AlIn3P4 (Cmce) by r2SCAN (remark: doubtful: the cell and its end members may not have kept one structure) => enthalpy of mixing ΔH_mix from the P63/mmc end members AlP and InP 44.25 meV per atom
Al3In5P8 (C2/m) by optB88-vdW (remark: doubtful: it includes the strain energy of another functional's geometry) => enthalpy of mixing ΔH_mix from the P63/mmc end members AlP and InP 51.97 meV per atom